{"compound": "Ru(C2H5)Cl3/RuAl(100) (Al-terminated)", "method": "r2SCAN+rVV10//rev-vdW-DF2", "remark": "the same calculation in rev-vdW-DF2 missed its lab check", "formation energy relative to Ru(s), CH4(g), HCl(g) and H2(g) [eV]": -3.03}
{"compound": "amorphous Ga-Zn oxide (Ga:Zn = 1:1)", "system": "Ga atom (bonded to 4 O at 1.81 to 1.91 Å), defect-free, quenched sample 1", "method": "r2SCAN with semicore states", "remark": "such values missed their lab check; a learned potential made the glass", "C_Q(⁷¹Ga) [MHz]": 21.4}
{"compound": "pristine Ru(0001)", "system": "Se atom (bonded to 3 Ru of the surface) of reacted H2Se (split into Se (on Ru) and 2 × H (on Ru)), θ = 0.99 nm⁻²", "method": "r2SCAN on r2SCAN+rVV10 geometries", "remark": "other products may be lower", "ground-state Bader charge of Se [e]": -0.28, "Bader atomic charge q(Se) in the core-hole final state, hole charge counted [e]": -0.29, "number of electrons gained by the adsorbate on core-hole formation from Bader analysis, which overestimates the charge transfer": 1.01}
{"compound": "gaseous PtI", "system": "name: platinum monoiodide", "method": "PBE0-D3(BJ)//ωB97X-D3(BJ)", "remark": "not checked against measurements; includes a large, rough spin-orbit shift; an electronic state is unsure; probably a little low, as the bonds to iodine come out too short", "VDE of the anion [eV]": 2.09}